Crystal & Symmetry & System & Method & Remark & Result \\
\hline
half-Heusler LiAlGe & - & interstitial H atom (Hᵢ), in the growth limit that most favours this defect & r2SCAN with HSE06 band edges & - & defect formation energy at mid-gap 1.98 eV \\
In2Si2O7 & C2/m & Al on Si's site & r2SCAN with HSE06 band edges & further charges may be stable & ZPL position for electron capture by a center of charge 0 3.31 eV; Franck–Condon shift for electron capture at charge 0 1.11 eV; mean phonon energy ħω for electron capture at q = 0 67 meV; lower limit of the Huang-Rhys parameter for electron capture at q = 0 16.5; classical barrier for electron capture by multiphonon emission at a center of charge 0 1.10 eV; free-to-bound emission peak (radiative electron capture, initial q = 0) 2.21 eV \\
KBi₄F₁₃ & I4̄, No. 82 & interstitial H atom (Hᵢ), in the growth limit that most favours this defect & r2SCAN with HSE06 band edges & - & defect formation energy at mid-gap 0.59 eV \\
Sr2N & R-3m & (01-111) surface, ending in Sr over Sr, N and Sr & r2SCAN+rVV10 & - & direction-averaged surface stress (tensile positive) 0.6 N/m \\
monoclinic Ba₂BiSbO₆ (311̄) surface & - & outermost layer O, subsurface O and O & r2SCAN & - & surface energy 0.72 J/m^2 \\
monoclinic HfO2 & P21/c & S on O's site next to Si on Hf's site & HSE06 & some electrons of S_O–Si_Hf(-2) may be the host's own; some electrons of Si_Hf(-2) may be the host's own; a level of S_O–Si_Hf may be missing & E_bind (energy released on pairing) for (S_O-Si_Hf)²⁻ from S_O⁰ + Si_Hf²⁻ 1.05 eV \\
TaVB₃ (110) surface & Cmcm, No. 63 & outermost layer Ta, subsurface V & r2SCAN & - & E_vac − EF 4.40 eV \\
GaIrS (011) surface & Pmn2₁, No. 31 & outermost layer Ga, subsurface S & r2SCAN & - & E_vac − EF 5.02 eV \\